A C atom (bonded to 3 H and N; one of 2 alike) of intact adsorbed HNMe2 on a-Al2O3 functionalized with OH at 7.2 groups/nm² (coverage 0.90 × 10¹⁴ cm⁻²) was studied in PBEsol ΔSCF on r²SCAN+rVV10 geometries (remark: not checked against measurements; one small patch, and a learned potential made the glass; the surface is metastable, as it has a lower form), where its core-level C 1s binding-energy shift (relative to C bonded to 3 H and N in gaseous HNMe2) equals -0.06 eV. Within RPBE ΔSCF on r²SCAN+rVV10 geometries, a C atom (in C4H12NSi; bonded to 3 H and Si; C-Si 1.90 Å) of reacted SiMe3(NMe2) (split into C4H12NSi (on Mo) and CH3 (on Mo)) on clean (110) surface of molybdenum (coverage 0.89 × 10¹⁴ cm⁻²) (remark: not checked against measurements; other products may be lower) is found to have a shift in carbon 1s binding energy, after adding the work function of the surface without adsorbate, from that of C bonded to 3 H and one Si in N,N-dimethyltrimethylsilylamine vapour of -0.94 eV. A C atom (bonded to 3 H and Al; one of 5 alike) of intact adsorbed Al2Me6 on α-cristobalite SiO2(101) with 4.9 single silanols per nm² (coverage 0.61 per nm²) was studied in r²SCAN ΔSCF on r²SCAN+rVV10 geometries (remark: not checked against measurements; partly dissociated, with a bond stretched by over 18%), where its core-level C 1s binding-energy shift (relative to C bonded to 3 H and Al in gaseous Al2Me6) equals -0.53 eV, its initial-state part of the C 1s shift (relative to C bonded to 3 H and Al in gaseous Al2Me6) equals 0.17 eV and its final-state (screening) part of the C 1s shift (relative to C bonded to 3 H and Al in gaseous Al2Me6) equals -0.70 eV. Within r²SCAN ΔSCF on r²SCAN+rVV10 geometries, a C atom (bonded to 3 H and Ga; one of 2 alike) of intact adsorbed GaMe3 on clean (100) surface of TiN (coverage 0.86 × 10¹⁴ cm⁻²) (remark: not checked against measurements; the hole is probably overscreened in this small cell) is found to have a C 1s core-level shift relative to C bonded to 3 H and Ga in gas-phase GaMe3, with the work function of the adsorbate-free surface added of -2.20 eV and a final-state (screening) part of the C 1s shift (relative to C bonded to 3 H and Ga in gaseous GaMe3, after adding the adsorbate-free surface's work function) of -2.03 eV. A C atom (bonded to 4 Si at 1.86 to 1.90 Å; 3.1 Å from the defect's centre; 6.4 Å into the 4H-SiC from the interface at the Si face (0001) of 4H-SiC) at Si on C's site (charge 0; 6.4 Å into the 4H-SiC from the interface at the Si face (0001) of 4H-SiC) in a stack of 4H-SiC with SiO2 films on its polar faces was studied in r²SCAN ΔSCF on HSE06 geometries (remark: atoms' shifts narrowly missed their lab check; one small model of the interface), where its ΔBE(C 1s) vs. the interior average of defect-free 4H-SiC equals -0.03 eV. Within RPBE ΔSCF on r²SCAN+rVV10 geometries, a C atom (bonded to 3 H and S) of intact adsorbed MeSH on pristine NiSi(010) in the Pnma setting with b as the smallest lattice parameter (coverage 0.89 × 10¹⁴ cm⁻²) (remark: not checked against measurements; the thin slab distorts; the surface is metastable, as it has a lower form; at best metastable, as a reacted form is lower) is found to have a core-level C 1s binding-energy shift (relative to C bonded to 3 H and S in gaseous MeSH, after adding the adsorbate-free surface's work function) of -1.58 eV. Within r²SCAN ΔSCF on r²SCAN+rVV10 geometries, a C atom (bonded to H, O and 2 C) of intact adsorbed iPrOH on clean, distorted cubic TaN(100) surface (coverage 0.65 × 10¹⁴ cm⁻²) (remark: not checked against measurements; the thin slab distorts; the surface is metastable, as it has a lower form; the slab is probably too thin, so it may be 0.4 eV off; the hole is probably overscreened in this small cell) is found to have a core-level C 1s binding-energy shift (relative to C bonded to H, O and 2 C in gaseous iPrOH, after adding the adsorbate-free surface's work function) of -1.13 eV and a final-state (screening) part of the C 1s shift (relative to C bonded to H, O and 2 C in gaseous iPrOH, after adding the adsorbate-free surface's work function) of -2.38 eV. Within r²SCAN ΔSCF on r²SCAN+rVV10 geometries, a C atom (in C3H9HfO3; bonded to 3 H and O; one of 3 alike) of the adsorbed product of the step Si-H* + Hf(OMe)4 → Si-Hf(OMe)3* + MeOH on Si(100)-(2×1), with one H on each dimer atom (coverage 0.85 per nm²) (remark: not checked against measurements; the product may have lower forms) is found to have an E_b(C 1s) − E_b(1s of C bonded to 3 H and O in gaseous Hf(OMe)4) of -0.37 eV, an initial-state part of the C 1s shift (relative to C bonded to 3 H and O in gaseous Hf(OMe)4) of 0.90 eV and a final-state (screening) part of the C 1s shift (relative to C bonded to 3 H and O in gaseous Hf(OMe)4) of -1.27 eV. A C atom (bonded to 3 H and Si; C-Si 1.87 Å; one of 3 alike) of intact adsorbed SiMe4 on Ru(0001)-p(2×2)-O (θ = 1/4, hcp sites) (coverage 0.99 × 10¹⁴ cm⁻²) was studied in r²SCAN ΔSCF on r²SCAN+rVV10 geometries (remark: not checked against measurements; the hole is probably overscreened in this small cell), where its core-level C 1s binding-energy shift (relative to C bonded to 3 H and Si in gaseous SiMe4, after adding the adsorbate-free surface's work function) equals -0.71 eV and its final-state (screening) part of the C 1s shift (relative to C bonded to 3 H and Si in gaseous SiMe4, after adding the adsorbate-free surface's work function) equals -1.42 eV. Within PBEsol ΔSCF on r²SCAN+rVV10 geometries, a C atom (in C6H18HfN3; bonded to 3 H and C; one of 2 alike) of the adsorbed product of the step N-Hf(NEtMe)3* + NH3 → N-Hf(NH2)(NEtMe)2* + HNEtMe (earlier: Hf(NEtMe)4 binds at N-H and loses NEtMe as HNEtMe) on NH2- and NH-covered beta-phase Si3N4(0001) (6.0 and 6.0 per nm², respectively) (coverage 0.67 × 10¹⁴ cm⁻²) (remark: not checked against measurements; the product may have lower forms) is found to have a C 1s core-level shift vs. C bound to 3 H and another C in gas-phase TEMAH of -1.57 eV. A Ge–H defect pair (Ge_Si–H_i) in 4H-silicon carbide (4H polytype, charge +1, on the Si site with 4 C at 1.89 to 1.90 Å, atom: C with 1 H at 1.11 Å, 3 Si at 1.93 to 2.03 Å and 1 Ge at 2.04 Å, 1.1 Å from the defect) was studied in HSE06 ΔSCF on r²SCAN geometries (remark: such values missed their lab check; it made C-H's shift too negative), where its ΔE_B(C 1s) relative to the same site in the perfect lattice equals 1.46 eV and its C 1s BE shift referenced to the mean over C sites in the pristine host equals 1.48 eV. Within HSE06 ΔSCF on r²SCAN+rVV10 geometries, a C atom (bonded to 2 H, N and C, and to Hf of the surface) of intact adsorbed Hf(NEtMe)4 on clean m-HfO2(-111) (coverage 0.76 × 10¹⁴ cm⁻²) (remark: not checked against measurements) is found to have a ΔBE(C 1s) vs. gas-phase TEMAHf (reference C bonded to 2 H, N and C) of 0.10 eV. Within RPBE ΔSCF on r²SCAN+rVV10 geometries, a C atom (bonded to 3 H and Pt; one of 2 alike) of intact adsorbed Pt(MeCp)Me3 on clean C54 TiSi2(001) surface (coverage 0.64 × 10¹⁴ cm⁻²) (remark: not checked against measurements; the thin slab distorts; the surface is metastable, as it has a lower form; partly dissociated, with a bond stretched by over 18%; at best metastable, as a reacted form is lower) is found to have a C 1s binding energy plus the adsorbate-free surface's work function, minus the 1s binding energy of C bonded to 3 H and Pt in gas-phase Pt(MeCp)Me3 of -2.35 eV. A C atom (bonded to O and 2 C, and to Ru of the surface) of intact adsorbed acetone on clean (110) surface of RuAl (coverage 1.00 × 10¹⁴ cm⁻²) was studied in RPBE ΔSCF on r²SCAN+rVV10 geometries (remark: not checked against measurements), where its core-level C 1s binding-energy shift (relative to C bonded to O and 2 C in gaseous acetone, after adding the adsorbate-free surface's work function) equals -3.56 eV. Within r²SCAN ΔSCF on r²SCAN+rVV10 geometries, a C atom (in a molecule with no bond to the surface; bonded to 3 H and N; one of 2 alike) of intact adsorbed SiMe3(NMe2) on a-InGaZnO4 functionalized with OH at 6.9 groups/nm² (coverage 0.86 × 10¹⁴ cm⁻²) (remark: not checked against measurements; one small patch, and a learned potential made the glass; the surface is metastable, as it has a lower form) is found to have a XPS chemical shift of C 1s with respect to C bonded to 3 H and one N in gaseous (dimethylamino)trimethylsilane of -0.62 eV, an initial-state contribution to ΔE_B(C 1s), referenced to the C site with one N and 3 H neighbors in (CH3)3SiN(CH3)2(g) of 0.36 eV and a final-state (relaxation) part of the C 1s binding-energy shift vs C bound to 3 H and one N in gaseous (dimethylamino)trimethylsilane of -0.98 eV. A C atom (in C6H5S; bonded to H and 2 C; one of 5 alike) of reacted PhSH (split into C6H5S (on Zr) and H (on O)) on hydroxylated monoclinic ZrO2 (-111) facet with 4.5 μ-OH groups per nm² (coverage 0.75 × 10¹⁴ cm⁻²) was studied in r²SCAN ΔSCF on r²SCAN+rVV10 geometries (remark: not checked against measurements; other products may be lower), where its core-level C 1s binding-energy shift (relative to C bonded to H and 2 C in gaseous PhSH, 1.39 and 1.40 Å from its heavy neighbours) equals -1.36 eV, its initial-state part of the C 1s shift (relative to C bonded to H and 2 C in gaseous PhSH, 1.39 and 1.40 Å from its heavy neighbours) equals -0.16 eV and its final-state (screening) part of the C 1s shift (relative to C bonded to H and 2 C in gaseous PhSH, 1.39 and 1.40 Å from its heavy neighbours) equals -1.20 eV. A C atom (bonded to 3 H and C) of intact adsorbed EtOH on clean (100) surface of copper (coverage 0.99 × 10¹⁴ cm⁻²) was studied in PBEsol ΔSCF on r²SCAN+rVV10 geometries (remark: not checked against measurements; the hole is probably overscreened in this small cell), where its core-level C 1s binding-energy shift (relative to C bonded to 3 H and C in gaseous EtOH, after adding the adsorbate-free surface's work function) equals -1.17 eV. A C atom (bonded to 3 H and O) of intact adsorbed MeOH on clean (0001) surface of cobalt (coverage 1.19 × 10¹⁴ cm⁻²) was studied in PBEsol ΔSCF on r²SCAN+rVV10 geometries (remark: not checked against measurements), where its core-level C 1s binding-energy shift (relative to C bonded to 3 H and O in gaseous MeOH, after adding the adsorbate-free surface's work function) equals -1.18 eV. Within r²SCAN ΔSCF on r²SCAN+rVV10 geometries, a C atom (in C6H18HfN3; bonded to 3 H and N; one of 6 alike) of the adsorbed product of the step O-H* + Hf(NMe2)4 → O-Hf(NMe2)3* + HNMe2 on hydroxylated bixbyite In2O3(111) surface with 3.4 bridging OH groups per nm² (coverage 0.56 × 10¹⁴ cm⁻²) (remark: not checked against measurements; the product may have lower forms) is found to have a C 1s binding energy shift relative to C bonded to 3 H and one N in gas-phase TDMAH of -1.42 eV, an initial-state component of the C 1s XPS chemical shift with respect to C bonded to 3 H and N in gaseous tetrakis(dimethylamido)hafnium of -0.52 eV and an electronic relaxation contribution to the carbon 1s core-electron binding energy shift relative to C bound to 3 H and N in gas-phase Hf[N(CH3)2]4 of -0.90 eV. A C atom (bonded to H, O and 2 C) of intact adsorbed iPrOH on bare AlN(10-10) (coverage 1.08 per nm²) was studied in r²SCAN ΔSCF on r²SCAN+rVV10 geometries (remark: not checked against measurements; at best metastable, as a reacted form is lower), where its core-level C 1s binding-energy shift (relative to C bonded to H, O and 2 C in gaseous iPrOH) equals 0.04 eV, its initial-state part of the C 1s shift (relative to C bonded to H, O and 2 C in gaseous iPrOH) equals 1.47 eV and its final-state (screening) part of the C 1s shift (relative to C bonded to H, O and 2 C in gaseous iPrOH) equals -1.43 eV. Within PBEsol ΔSCF on r²SCAN+rVV10 geometries, a C atom (in C2H5O; bonded to 3 H and C) of reacted Si(OEt)4 (split into C6H15O3Si (on Ir and O) and C2H5O (on Ir)) on Ir(111) with one fcc-bound O atom per four top-layer Ir atoms (2×2 periodicity) (coverage 0.98 × 10¹⁴ cm⁻²) (remark: not checked against measurements; other products may be lower) is found to have a core-level C 1s binding-energy shift (relative to C bonded to 3 H and C in gaseous Si(OEt)4, after adding the adsorbate-free surface's work function) of -1.10 eV. A C atom (in C4H10AlO; bonded to 3 H and Al) of reacted AlMe2(OiPr) (split into C4H10AlO (on W) and CH3 (on W)) on clean (110) surface of tungsten (coverage 0.88 × 10¹⁴ cm⁻²) was studied in PBEsol ΔSCF on r²SCAN+rVV10 geometries (remark: not checked against measurements; other products may be lower; a charge-transfer final state, so the main line may lie higher), where its C 1s core-level shift (CLS) with respect to carbon bonded to 3 H and one Al in the free dimethylaluminium isopropoxide molecule, after adding the work function of the surface without the adsorbate equals -1.04 eV. A C atom (in CH3AlCl; bonded to 3 H and Al) of reacted AlMe2Cl (split into CH3AlCl (on Rh) and CH3 (on Rh)) on bare Rh(111) (coverage 1.01 per nm²) was studied in r²SCAN ΔSCF on r²SCAN+rVV10 geometries (remark: not checked against measurements; other products may be lower), where its ΔBE(C 1s) vs. C bonded to 3 H and Al in AlMe2Cl(g) (adsorbate-free surface work function added) equals -1.68 eV, its initial-state part of the C 1s shift (relative to C bonded to 3 H and Al in gaseous AlMe2Cl, after adding the adsorbate-free surface's work function) equals 0.30 eV and its final-state (screening) part of the C 1s shift (relative to C bonded to 3 H and Al in gaseous AlMe2Cl, after adding the adsorbate-free surface's work function) equals -1.98 eV.